{"compound": "trigonal In₃NPSb", "space_group": "P3m1, trigonal", "method": "PBE", "formation energy from the elements [eV atom⁻¹]": 0.1}
{"compound": "monoclinic MoO₆W", "space_group": "P2₁/m, monoclinic", "system": "2 + 2 superlattice", "method": "r²SCAN", "formation energy from the elements [eV atom⁻¹]": -2.2}